Simulation summary

formula, space group, theory, computed VBM–CBM gap [eV]
KCrP2Se7, C2, HSE06, 2.3